A neutral Br vacancy in Ba2F2BrI (P4mm) (24-atom cell) was studied in r2SCAN, where its net spin moment of the cell equals 1 μB and its largest spin moment on one atom equals 0.021 μB.
Within r2SCAN+D3(BJ)-ATM, Si substituting for As (site 1 of 2) in Al3PAs2 (P63mc) (1 in 16) (remark: doubtful: the moment doesn't fit the electron count, so bands are partly filled on this k-mesh) is found to have a net spin moment of the cell of 0.556 μB and a largest spin moment on one atom of 0.133 μB.
Substitutional Ge on the Ni site (site 3 of 3) in Ni5Ba6O15 (R32) (1 in 5) was studied in BLYP, where its net spin moment of the cell equals 2 μB and its largest spin moment on one atom equals 1.492 μB.
Substitutional Ti on the In site in SnIn2ZnP4 (I-42m) (1 in 8) was studied in r2SCAN, where its net spin moment of the cell equals 0.997 μB and its largest spin moment on one atom equals 0.767 μB.
Within r2SCAN, substitutional Cl on the C site (2-fold site) in Mg2C3 (P21/c) (1 in 18) is found to have a net spin moment of the cell of 0.999 μB and a largest spin moment on one atom of 0.167 μB.
Within r2SCAN, substitutional Zn on the Al site (site 2 of 2) in Al2ScB3N6 (Cm) (1 in 6) is found to have a net spin moment of the cell of 1 μB and a largest spin moment on one atom of 0.167 μB.
Within r2SCAN, Er substituting for Mg in zinc-blende MgSe (F-43m) (1 in 27) (remark: doubtful) is found to have a net spin moment of the cell of 2.642 μB and a largest spin moment on one atom of 2.441 μB.
A neutral vacancy on the P sublattice in MnAg3P2O8 (P-1) (42-atom cell) was studied in PBEsol (remark: doubtful: the cell isn't fully relaxed), where its net spin moment of the cell equals 7 μB and its largest spin moment on one atom equals 2.735 μB.
Within r2SCAN, a neutral vacancy on the Cd sublattice (site 4 of 4) in ordered Cd0.8Zn0.2S0.2Se0.8 (R3m) (30-atom cell) (remark: doubtful: the moment doesn't fit the electron count, so bands are partly filled on this k-mesh) is found to have a net spin moment of the cell of 1.045 μB and a largest spin moment on one atom of 0.435 μB.
Within r2SCAN, substitutional vanadium on the Ti site in TiZnF6 (P-31c) (1 in 6) is found to have a net spin moment of the cell of 1 μB and a largest spin moment on one atom of 0.871 μB.
Within HSE06, substitutional Cu on the Cd site (site 4 of 5) in HgCd5Se6 (Cm) (1 in 15) (remark: doubtful) is found to have a net spin moment of the cell of 1 μB and a largest spin moment on one atom of 0.417 μB.
A neutral vacancy on the Cr sublattice in Cr4InAuS8 (F-43m) (28-atom cell) was studied in r2SCAN, where its net spin moment of the cell equals 18 μB and its largest spin moment on one atom equals 2.900 μB.
A neutral Cd vacancy (site 6 of 8) in Cd8SSe7 (P3m1) (48-atom cell) was studied in r2SCAN (remark: doubtful: the moment doesn't fit the electron count, so bands are partly filled on this k-mesh), where its net spin moment of the cell equals 0.843 μB and its largest spin moment on one atom equals 0.123 μB.
Within PBEsol, substitutional As on the S site (next to 1 Hf) in HfBa2OS3 (Immm) (1 in 15) is found to have a net spin moment of the cell of 1 μB and a largest spin moment on one atom of 0.467 μB.
Within PBEsol, substitutional Y on the vanadium site in ilmenite-type VCuO3 (R-3) (1 in 8) is found to have a net spin moment of the cell of 2 μB and a largest spin moment on one atom of 0.277 μB.
Within SCAN+rVV10, Hg substituting for Al in Y3AlC (Pm-3m) (1 in 8) (remark: doubtful) is found to have a net spin moment of the cell of 0.405 μB and a largest spin moment on one atom of 0.022 μB.